First-principles data

RPBE predicts that a neutral oxygen vacancy (V_O) (next to 1 Ge and 2 Si) in SnGeSi2O8 (No. 65) (relative to the pure elements, supercell of 24 atoms) has an E_f of 3.55 eV.
MACE-MPA-0 (machine-learned potential) gives Sc2O3 (No. 60) an E_f of -3.64 eV atom⁻¹. In the lab, Sc2O3 (Ia-3) shows a formation enthalpy of -1906.7 kJ/mol, or -3.9523 eV/atom (298 K).